With B3LYP-D4/C-PCM with no outer waters, we obtain for the Fe(CN)5(H2O)³⁻ ion in water solution (octahedral, singlet, ligand bound by 5 C; ligand, in any protonation state: cyanide) (remark: a species may have a lower form) a shortest bond length from Fe to the ligand's C of 1.900 Å, a longest bond length from Fe to the ligand's C of 1.952 Å and a bond length from Fe to water of 2.175 Å.